Calculated properties

silicon carbodiimide nitride in Aea2, orthorhombic, silicon-site gold by G₀W₀@r2SCAN + r2SCAN relaxation energies (remark: spin-orbit coupling matters here, and is left out; less sure for a partly filled d or f shell; the host's gap may be too narrow; not converged with the cell's size; not checked against measurements) => (0/-1) acceptor level above the valence band 2.19 eV, (-1/-2) double acceptor level above the valence band 3.14 eV
ordered Ga0.5Al0.5Sb in P-4m2, tetragonal, aluminum-site rhodium, an ordered alloy by r2SCAN+rVV10 with HSE06 band edges (remark: spin-orbit coupling matters here, and is left out; less sure for a partly filled d or f shell; a lower state may be missing) => (+1/0) donor level above the valence band 0.42 eV, (+1/0) donor level below the conduction band 0.68 eV, (0/-1) acceptor level above the valence band 0.72 eV, (0/-1) acceptor level below the conduction band 0.37 eV